Computed values

Within r2SCAN+rVV10, Cd2ZnBe7Te10 (#25) is found to have a shear modulus of 30 GPa and a Young's modulus of 77 GPa. Within r2SCAN+rVV10, Hf3OS5 (Cm) is found to have a shear modulus of 25 GPa and a Young's modulus of 62 GPa.